[BLYP] W2Ru7Pt in P3m1: calculated band gap E_g = 0.00 eV
[HSE06] Ge2HgS2Te in No. 164 (remark: doubtful): calculated band gap E_g = 0.42 eV
[MN12-SX] UAsSe in No. 129: calculated band gap E_g = 0.00 eV [expt.: band gap 0 eV (PbFCl type, metallic, no gap)]
[B1WC] ordered Sc2Si1.5Ge0.5O7 in No. 166: calculated band gap E_g = 5.24 eV